DFT results

DFT (r2SCAN) gives RuSbTe (space group Pmn2_1) a nearest-neighbour Ru–Sb distance of 2.61 Å and a nearest-neighbour Ru–Te distance of 2.63 Å.
DFT (r2SCAN) predicts that sodium antimony disulfide (NaSbS2) (space group C2/m) has a heat of formation of -0.78 eV atom⁻¹.
DFT (r2SCAN) predicts that CaPb3Zr4O12 (space group P1) has an energy above hull (E_hull) of 42 meV atom⁻¹, a cohesion energy of 6.29 eV atom⁻¹, a ρ_calc of 7.17 g/cm3 and a heat of formation with spin-orbit effects included of -2.869 eV atom⁻¹.
hybrid DFT (HSE06) predicts that Cd2Co3O8 (space group P-1) has a maximum absolute local magnetic moment on Co (atomic-sphere integration) of 0.97 μB and a maximum absolute local magnetic moment on O (atomic-sphere integration) of 0.14 μB.